Computed values

crystal, space group, theory, calculated Eg^dir [eV]
AlCo3O6, #146, HSE06, 3.94